Simulation summary

Q: What does r²SCAN+U give for the (001) surface of Mg13Ni4VO18 (P4/nmm) (on: cation)?
A: The ΔE_ads(CO) at a metal/metalloid cation site is -1.26 eV, the ΔE_ads(H2O) at a metal/metalloid cation site is -0.67 eV and the adsorption energy difference (CO minus H2O) at a metal or metalloid cation site is -0.59 eV.

Task: estimate the DFT-r2SCAN result for Nb3Cu2Bi2 (P4/mmm).
Answer: theoretical density 9.24 g/cc, E_coh per atom 4.45 eV/atom and DOS at the Fermi level 0.496 per eV per atom

Task: estimate the DFT-r2SCAN result for KAlSiO4 (I-4).
Answer: net magnetization 0.00 Bohr magnetons per atom

Q: What does DFT-r2SCAN give for SrLaHfIrO6 (Pc)?
A: The calculated smallest direct band-gap energy Eg,dir is 2.30 eV.

Task: estimate the DFT-r2SCAN result for La4CuGaP2F2 (P6_3/mmc).
Answer: surface energy γ of the lowest-energy face in its most stable termination 0.53 J m-2 and work function Φ for the most stable facet and termination 1.81 eV

Q: What does DFT-r2SCAN give for Fe8GaGe2 (Immm)?
A: The theoretical density is 7.78 g/cc, the E_compound − E_competing phases is 97 meV/atom, the E_coh per atom is 4.35 eV/atom and the DOS at the Fermi level is 0.50 per eV per atom.

Task: estimate the DFT-r2SCAN result for SrCu7Mn4Ge4PSe15 (P1).
Answer: maximum local moment m_max 4.27 μB, magnetisation μ0M 0.00 T and E(lowest non-FM order) − E(FM) -10 meV per magnetic atom

Q: What does r²SCAN+rVV10 give for rock-salt HoTe (Fm-3m) (remark: 4f levels left out)?
A: The calculated band gap is 0.00 eV.

Q: What does G0W0 with spin-orbit coupling give for Hg3(BF4)AsS (P3m1)?
A: The calculated band gap is 3.60 eV.

Task: estimate the DFT-r2SCAN result for the (012) TiRhSi surface (Pnma).
Answer: workfunction 4.16 eV

Task: estimate the DFT-HSE06 result for monoclinic Cu2GeS3 (Cc) (carriers: holes).
Answer: smallest principal hole effective mass (HSE06) 0.25 mₑ, largest eigenvalue of the HSE06 hole effective mass tensor 2.64 mₑ, assured hole density-of-states effective mass (HSE06) 1.19 mₑ, Nv*K* for holes (HSE06) 2.7, assured hole Fermi surface complexity factor (HSE06) 2.7 and minimum same-k energy spacing between the topmost valence band and the next near the valence band maximum in HSE06 0.03 eV

Q: What does DFT-r2SCAN give for Y3Ni2ZnN (Fd-3m)?
A: The volume is 17.1 Å^3/atom.